Computed values

* Ca3Bi8MgSn4O24 [R3, #146], without spin polarization: HSE06 ρ_calc 7.53 g/cm^3